Simulation summary

- Li3MgZn in Cmcm: r2SCAN meta-GGA computed energy gap 0.00 eV
- rhombohedral SnCa3Se4 in R-3m: HSE06 hybrid DFT computed energy gap 2.06 eV
- SrAlSiN3 in Cc: HSE06 hybrid DFT computed energy gap 4.60 eV
- cubic NiBa2TeO6 in Fm-3m: r2SCAN+U computed energy gap 2.27 eV
- monoclinic Tl3NaTe2 in C2/m: HSE06 hybrid DFT computed energy gap 0.87 eV
- orthorhombic Bi3Ba5O in Pnma: HSE06 hybrid DFT computed energy gap 0.00 eV
- tetragonal ZnCd2CaSe4 in I-42m: r2SCAN+rVV10 computed energy gap 1.72 eV
- triclinic Sn2FeZnO6 in P1: r2SCAN+U computed energy gap 0.67 eV
- Be5Te3Se2 in I-4m2: r2SCAN+rVV10 computed energy gap 2.26 eV
- monoclinic ZnMgPN3 in Cc: HSE06 hybrid DFT computed energy gap 4.69 eV
- CdRuO4 in P2/c: r2SCAN meta-GGA computed energy gap 0.09 eV
- orthorhombic SnY4Te3 in Cmmm: DFT-LDA computed energy gap 0.00 eV
- orthorhombic AuYO3 in Pbcm: HSE06 hybrid DFT computed energy gap 3.77 eV
- orthorhombic AlLa3O6 in Cmc2_1: DD-r2SCANH with spin-orbit coupling computed energy gap 6.90 eV
- monoclinic Cu3KTe3 in P2_1/m: HSE06 hybrid DFT computed energy gap 0.00 eV
- monoclinic ZrCu2Sr2Se5 in C2/m: HSE06 hybrid DFT computed energy gap 0.60 eV
- GaBr in Cmcm: HSE06 hybrid DFT computed energy gap 1.62 eV
- BiMg2O2(PO4) in Pnma: r2SCAN meta-GGA computed energy gap 4.32 eV
- Fe2Pt3Al in Cmmm: r2SCAN meta-GGA computed energy gap 0.00 eV
- famatinite (Cu3SbS4): r2SCAN meta-GGA computed energy gap 0.00 eV; vs experimental value: band gap = 0.74 eV (famatinite, 298 K)
- monoclinic V3Sc2O8 in C2: HSE06 hybrid DFT computed energy gap 1.50 eV
- orthorhombic AlFe14Ti in Cmmm: r2SCAN meta-GGA computed energy gap 0.00 eV
- orthorhombic CoAgCa2N2 in Pmmm: HSE06 hybrid DFT computed energy gap 1.05 eV
- rhombohedral Al3CoO6 in R3: r2SCAN+U computed energy gap 3.35 eV